Calculated properties

Within r2SCAN+rVV10, the clean Pd(111) surface after uptake of 5.1 H atoms/nm² (0.79 nm² slab cell) (remark: from a provisional projection; its electronic state is in doubt; r2SCAN+rVV10's magnetism here may be an artefact) is found to have an avg. ICOHP (Pd–Pd back bonds, intact), before modification, surface Pd binding 1 added H of -0.91 eV and a mean ICOHP of remaining palladium–palladium back bonds after the modification at surface Pd attached to 1 added H of -0.84 eV.